Simulation summary

rev-vdW-DF2 run on CH₃I* on Si-terminated TaSi₂(101̄2) finished: shortest I–Ta bond length between adsorbate and surface = 2.96 Å, length of the C–H bond in the adsorbed state = 1.09 Å, length of the C–I bond in the adsorbed state = 2.19 Å
vdW-DF2 run on EtI adsorbed on bare θ-TaN(0001), ending in Ta, associative (non-dissociative) adsorption at 1.12 nm⁻² (remark: the surface is metastable, as it has a lower form; at best metastable, as a reacted form is lower in r2SCAN+rVV10) finished: shortest bond from adsorbate I to surface Ta = 2.92 Å